formula  system  theory  remark  result
O vacancy with extra NH, near the a-Al2O3/a-InGaZnO4 interface  depth in a-InGaZnO4 = 0.2 Å, relative to interface 1  HSE  one site in one model; a metastable level; the glass itself may hold the carrier; this method missed its lab check  Fermi level above the amorphous InGaZnO4 VBM at which charge states +1 and 0 have equal formation energy 0.97 eV
V_O + 2 N (replacing 2 O beside the vacancy) near the a-InGaZnO4/a-SiO2 interface (model no. 2)  depth in a-InGaZnO4 = 0.5 Å, relative to interface 1  HSE  one site in one model; a metastable level; the glass itself may hold the carrier; this method missed its lab check  Fermi level above the amorphous InGaZnO4 VBM at which charge states +2 and +1 have equal formation energy 0.77 eV